First-principles data

In(SeH)Se (Pc) was studied in r²SCAN+rVV10, where its me* equals 0.19 mₑ. Within r²SCAN+rVV10, Cs2KDyCl6 (Fm-3m) is found to have a me* of 1.40 mₑ. Within r²SCAN, tetragonal Ca2Mg2GeSi (P4mm) is found to have a me* of 0.40 mₑ. Within r²SCAN+rVV10, cubic Rb3BiSe3 (P213) is found to have a me* of 2.80 mₑ. Within r²SCAN, BaCu2(PO4)2 (P-1) is found to have a me* of 20.00 mₑ. Within r²SCAN+rVV10, orthorhombic FrCuUTe3 (Cmcm) is found to have a me* of 2.50 mₑ. orthorhombic Mg2CoV2O8 (Cmce) was studied in r²SCAN+U, where its me* equals 5.70 mₑ. Within r²SCAN, cubic Na3Li3Sc2F12 (Ia-3d) is found to have a me* of 39.00 mₑ.